Calculated properties

According to a mean-field microkinetic model on rev-vdW-DF2 (worse than guessing on published processes), thermal ALD of NiSi on Ni/Si-terminated NiSi(010) (axes b < a < c) from Ni(EtCp)2, then SiH3N(CH3)2 (doses: 10 Pa for 2 s then 100 Pa for 10 s, with 5 s purges) (remark: this model missed its lab check; growth from the precursor alone may be false; the model has no sink for the precursor's carbon, so any that stays limits growth; no growth of NiSi, with solid SiC favoured; that may be false, as this functional puts deposition too far uphill) has a net areal density of Ni atoms added per cycle at 100 °C of 0.00 atoms/nm² and a net areal density of Si atoms added per cycle at 100 °C of 0.0066 atoms/nm².